Crystal  Space group  Theory  Result  measured
CsV₂F₆ (cesium vanadium fluoride)  Imma  HSE06  calculated band gap 0.00 eV  -
Cs₂Cd₃Te₄ (cesium cadmium telluride)  P4₂/nnm  HSE06  calculated band gap 2.06 eV  Cs2Cd3Te4 (phase not stated): band gap 2.45 eV
NaNiF₃ (sodium nickel fluoride)  Pm3̄m  r2SCAN linear response  energy width of the spin-wave dispersion from a linear-response (LR) calculation 127 meV; Curie-Weiss temperature from linear response -468 K; magnon velocity from linear response 44.0 km/s  NaNiF3 (orthorhombic, Pnma): Curie-Weiss temperature -280 K
ErNi₂B₂ (erbium nickel boride)  C2/c  PBE  formation energy -0.42 eV/atom  -
K1 Na1 O3 Te1  P6₃  PBE  atomic volume 18.3 Å^3/atom  -
CuPtF6  P-1  PBE  formation energy -1.40 eV/atom  -
LiNbN₂ (lithium niobium nitride)  P2₁/m  PBEsol, harmonic  softest optical mode frequency at q = 0 in GGA-PBEsol (negative if unstable) 52 cm⁻¹; highest Γ-point phonon frequency without LO-TO splitting (PBEsol) 705 cm⁻¹; PBEsol-calculated frequency of the lowest-lying cell-doubling phonon (negative for an unstable mode) 13 cm⁻¹; PBEsol minimum phonon frequency ω_min (negative if imaginary, otherwise set to 0) 0 cm⁻¹; maximum phonon frequency (PBEsol) 727 cm⁻¹; average phonon frequency (PBEsol) 378 cm⁻¹  -
K₂LiInP₂ (potassium lithium indium phosphide)  Ibam  r2SCAN+rVV10  magnetization M 0.00 μ_B/atom  -